First-principles data

- Ge5As [C2/m]: r²SCAN DOS near E_F (about ±0.4 eV) 0.437 states/eV per atom
- Ca5Bi3O [Fmmm]: r²SCAN DOS near E_F (about ±0.4 eV) 0.232 states/eV per atom
- GaAl2N3 [P31m], neutral vacancy on the N sublattice (next to 4 Al), 36-atom cell, from the pure elements: r2SCAN+D4 (remark: doubtful: it includes the strain energy of another functional's geometry) formation energy 7.0 eV
- CoCuSn2 [P-6m2], neutral vacancy on the Sn sublattice (next to 6 Co), 32-atom cell, from the pure elements: LDA (remark: doubtful: it includes the strain energy of another functional's geometry) formation energy 3.8 eV